{"formula": "Zr₂O(001)", "sg": "Pnnm", "case": "film thickness 9.6 Å", "xc": "HSE", "density of states within about 0.2 eV of the Fermi level [states/eV per atom]": 0.542}
{"formula": "Cu₃Si(311)", "sg": "Pm3̄m", "case": "film thickness 9.7 Å", "xc": "BEEF-vdW", "remark": "doubtful: it includes the strain energy of another functional's geometry", "surface energy [J/m²]": 1.38}
{"formula": "Y₆GaAs₂Se₃", "sg": "C2/m", "case": "neutral antisite Ga on the Se sublattice (Ga_{Se}) (site 1 of 2), supercell of 36 atoms", "xc": "GGA-PBEsol", "remark": "doubtful: it relaxed to a cell whose proportions differ from the given one's by over 8%", "density of states within about 0.4 eV of the Fermi level [states/eV per atom]": 0.328}
{"formula": "Hf₃Al₂(100)", "sg": "P4₂/mnm", "case": "film thickness 3.7 Å", "xc": "r²SCAN", "theoretical band gap [eV]": 0.00}
{"formula": "Sn₃O₄", "sg": "Pbam", "xc": "r²SCAN", "energy of formation [eV per atom]": -1.51}
{"formula": "Hf₂ZnC", "sg": "P6₃/mmc", "xc": "GGA-PBEsol", "lowest optical phonon at the zone centre (negative if imaginary) [cm⁻¹]": 32.58}
{"formula": "La2CuO4", "sg": "Cmce", "case": "S substituting for O (6-fold site), 1 in 16", "xc": "HSE", "density of states within about 0.4 eV of the Fermi level [states/eV per atom]": 0.098}
{"formula": "Ba₂MgZn₃Si₄", "sg": "P4̄m2", "case": "Pb atom occupying a Si lattice site (Pb_{Si}) (site 1 of 3), with 25% lead", "xc": "LDA", "density of states within about 0.4 eV of the Fermi level [states/eV per atom]": 0.207}
{"formula": "MgBeHg6S8", "sg": "F-43m", "xc": "PET-OMAD-S (machine-learned potential)", "volume [Å³ per atom]": 23.2}
{"formula": "IrRh₃(110)", "sg": "Pmmm", "case": "film thickness 10.9 Å", "xc": "r²SCAN", "work function [eV]": 5.26}
{"formula": "MnFe₃Co", "case": "(010) thin film, ~8 Å thick, indexed on the ordered crystal's axes, outermost Mn replaced by Pt", "xc": "GGA-PBEsol", "work function [eV]": 5.06}
{"formula": "YTaN₂O(110)", "sg": "Pmc2₁", "case": "film thickness 12.5 Å", "xc": "r²SCAN", "electron affinity [eV]": 3.25}